| Crystal | Space group | Theory | K0 [GPa] |
|---|---|---|---|
| NaKTe | F-43m | AM05 | 14 |
| orthorhombic SrPbSn2O6 | Imm2 | SevenNet-0+D3(BJ) (machine-learned potential) | 152 |
| Nb4Cr | I4/m | r2SCAN | 183 |
| LaPdNiP2 | I-4m2 | HSE06 | 140 |